Task: estimate the DFT (r2SCAN) result for the Al_Ru substitutional defect at the RuAl(110)/Ti(0001) coincidence-lattice interface (substituting on the most open Ru site, one antisite atom per 1.26 nm², matched at 10:18 surface cells, rotated by 5.3°, Ti strained by -2.2% and -4.2%) (remark: not checked against measurements; an idealized interface, with no sites tried inside the Ti; a lower structure may exist; a lower, rearranged form isn't counted).
Answer: solute binding energy relative to a substitutional site in bulk RuAl, negative if bound 0.59 eV

Q: What does transition-state theory on HSE06-D3(BJ)//r2SCAN+rVV10 give for the reaction O-H* + SiMe2Cl2 → O-SiMe2Cl* + HCl (first ligand exchange) on low-cristobalite SiO₂(101) carrying 4.9 single (Q³) SiOH groups per 100 Å² (1.63 nm² cell) (remark: r2SCAN+rVV10 missed its lab check on barriers)?
A: The base-10 logarithm of the forward reaction rate constant (s⁻¹) from the adsorbed complex at 300 °C is 3.8 and the base-10 logarithm of the forward reaction rate constant (s⁻¹) from the adsorbed complex at 400 °C is 5.1.